PBEsol run on tetragonal Ga2YZn in P4/mmm, Ca dopant on an Y site, on 1 of 8 sublattice sites finished: substitution energy = 1.1 eV
r2SCAN+D3(BJ)-ATM+SOC run on cubic IrTiV2 in F-43m finished: density of states within about 0.2 eV of the Fermi level = 0.729 states/eV per atom, mean Fermi velocity = 3.593 10⁵ m/s
HSE06 run on GaBAs2 in P3m1, (11-20) surface, 7.3 Å film finished: mean distance to the nearest neighbour = 2.141 Å, distance between the film's outermost nuclei = 6.381 Å, shortest distance between two atoms = 2.016 Å
r2SCAN+rVV10 run on rhombohedral Ba2LaO6Ru in R-3, vanadium dopant on a Ru site, on 1 of 4 sublattice sites (remark: not the ground state) finished: substitution energy = -4.5 eV
r2SCAN run on Zn2PAt in I-42d, (110) surface, 6.3 Å film finished: ionization potential = 6.1 eV
r2SCAN run on rhombohedral Al4C6Ti3 in R-3m, Zr dopant on a Ti site (site 2 of 2), on 1 of 12 sublattice sites finished: substitution energy = -0.1 eV
HSEsol run on monoclinic ordered Cs0.5Rb0.5SbS2 in C2, (100)-oriented surface, t_film = 7.9 Å finished: ionization potential = 4.5 eV
LDA run on monoclinic S2Se2SnZr in Cc, Al dopant on a Sn site, on 1 of 4 sublattice sites finished: computed gap between filled and empty levels = 0.000 eV
PBEsol run on tetragonal As2NbSi2Zr in P4mm, neutral native Si interstitial, 24-atom simulation cell finished: density of states within about 0.4 eV of the Fermi level = 0.321 states/eV per atom
MACE-MPA-0 (machine-learned potential) run on Pb3SnSSe3 in P1, neutral Pb vacancy (site 3 of 3), 32-atom cell, from the pure elements finished: defect formation energy = 1.1 eV
r2SCAN run on rock-salt barium oxide, As dopant on an O site, on 1 of 16 sublattice sites finished: net spin moment of the cell = 1 μB
PBEsol run on monoclinic HfS6SnV in Cm finished: net moment = 0.1 μB per atom
PET-OMat-S (machine-learned potential) run on zinc-blende cadmium sulfide finished: shear modulus (Hill average) = 18.31 GPa, Young's modulus (Hill average) = 49.31 GPa, elastic constant C11 = 67.62 GPa, elastic constant C12 = 46.48 GPa, elastic constant C44 = 26.45 GPa, Poisson's ratio (Hill average) = 0.346 [expt.: CdS (P63mc): shear modulus = 15 GPa, Young's modulus = 42 GPa; CdS (hexagonal, P63mc): Poisson's ratio = 0.38 (293 K, polycrystal average from single-crystal data)]
r2SCAN run on Pd5AgSi in P4/mmm, Pb substituting for Ag, 1 in 4 finished: density of states within about 0.4 eV of the Fermi level = 0.423 states/eV per atom
r2SCAN run on rhombohedral ordered Cd0.4Hg0.2Zn0.4Se in R3m, Sb dopant on a Se site (next to 3 Cd and 1 Zn), on 1 of 20 sublattice sites (remark: doubtful: the moment doesn't fit the electron count, so bands are partly filled on this k-mesh) finished: net spin moment of the cell = 0.778 μB, largest spin moment on one atom = 0.206 μB
HSE06 run on triclinic Cu3Mo2O9 in P-1, Cr dopant on a Mo site (site 2 of 2), on 1 of 4 sublattice sites finished: lattice constant a = 7.271 Å, lattice constant b = 8.059 Å, lattice constant c = 8.236 Å, mean distance from the doped site to its 4 nearest neighbours = 1.630 Å, change in volume per atom = -1.638 %
PET-MAD-S 1.6 (machine-learned potential) run on LaFeAl11 in P-1, neutral Al interstitial, 26-atom cell, from the pure elements finished: defect formation energy = 2.7 eV
vdW-DF3-opt1 run on Heusler CuNi2Sb, neutral Cu-on-Ni antisite, 32-atom simulation cell finished: density of states within about 0.4 eV of the Fermi level = 0.500 states/eV per atom
PET-OMat-S (machine-learned potential) run on cubic InNiTiZn in F-43m, (110)-oriented surface, t_film = 4.4 Å finished: surface energy = 1.0 J/m²
r2SCAN run on orthorhombic Mo5Sc in Cmmm, neutral Sc monovacancy, 36-atom simulation cell finished: density of states within about 0.4 eV of the Fermi level = 0.728 states/eV per atom
HISS run on La4As2TeS in Imma, (110) surface, 12.2 Å film finished: density of states within about 0.2 eV of the Fermi level = 0.294 states/eV per atom
PBEsol run on tetragonal NiPtSn2 in P4mm finished: volume = 18 Å³ per atom
EAM (force field) run on orthorhombic AgAuCu2 in Pmmm finished: shear modulus (Hill average) = 30.64 GPa, Young's modulus (Hill average) = 84.80 GPa, Poisson's ratio (Hill average) = 0.384, longitudinal speed of sound in a polycrystal = 3.646 km/s, transverse speed of sound in a polycrystal = 1.584 km/s, elastic Debye temperature = 217.5 K
r2SCAN+rVV10 run on hexagonal AgZn5 in P-62m, neutral interstitial B, Zn-rich limit, 36-atom supercell (remark: doubtful) finished: defect formation energy = 2.9 eV
r2SCAN run on hexagonal ClH2Y in P6/mmm, neutral Cl monovacancy, 32-atom simulation cell finished: mean outward shift of the defect site's first shell of neighbours = 0.090 Å, largest shift of a host atom = 0.090 Å
HSE06 run on tetragonal Al3N2P in I-4m2 finished: computed widest gap near the Fermi level = 0.918 eV, computed gap between filled and empty levels = 0.918 eV
LDA run on orthorhombic Ca3O7Sn2 in Cmc2_1, N dopant on an O site (next to 2 Ca and 2 Sn), on 1 of 14 sublattice sites finished: net spin moment of the cell = 0.998 μB, largest spin moment on one atom = 0.525 μB
r2SCAN run on trigonal CdS2TeZn2 in P3m1, neutral Zn monovacancy (next to 3 S and 1 Te), 24-atom supercell, elemental reference states (remark: doubtful) finished: defect formation energy = 3.0 eV
mBEEF run on orthorhombic ordered Ba0.5Ca0.5Au5 in Pmmm, neutral Au monovacancy (site 1 of 5), 24-atom supercell, elemental reference states (remark: doubtful: it includes the strain energy of another functional's geometry) finished: defect formation energy = 0.7 eV
rev-vdW-DF2 run on Hf2Sn in I4/mmm, (001) surface, 19.2 Å film finished: work function = 4.1 eV
PBEsol run on hexagonal Hf3Mg3Zr in P6_3/m (remark: without LO-TO splitting) finished: top optical phonon = 280 cm⁻¹
TM run on La2Pd4AuSb3 in C222 finished: density of states within about 0.4 eV of the Fermi level = 0.451 states/eV per atom